Simulation summary

When ReRuB in Cmmm is calculated with r2SCAN, the net magnetic moment is 0.00 μB/atom.
When Ni8BeGe3 in Pm is calculated with r2SCAN, the net magnetic moment is 0.00 μB/atom.
We ran r2SCAN on Sc2Mg12N3 in #166 and found that its net magnetic moment is 0.00 μB/atom.
We ran r2SCAN on Fe4Co4GaAl4Si3 in #215 and found that its net magnetic moment is 0.00 μB/atom.
When LaNdO2(O2) in Cm is calculated with r2SCAN (remark: 4f moments left out), the net magnetic moment is 0.00 μB/atom.
We ran r2SCAN+rVV10 on Li3Sn3S8 in #166 and found that its net magnetic moment is 0.07 μB/atom.
When Sr2CdSb2 in Cmc21 is calculated with r2SCAN+rVV10, the net magnetic moment is 0.00 μB/atom.
When antiperovskite YPd3B is calculated with r2SCAN, the net magnetic moment is 0.00 μB/atom.